Calculated properties

* Cmcm SnSe(010) on I4mm Pb2ZrTiO6(110) [perovskite (100)]: r²SCAN+rVV10 with HSE06 band edges CBO (SnSe − Pb2ZrTiO6) -0.80 eV
* PbTe(100)/tetragonal GeO2(100) interface: r²SCAN+rVV10 with HSE06 band edges (remark: this method missed its lab check) CBO (PbTe − GeO2) 0.55 eV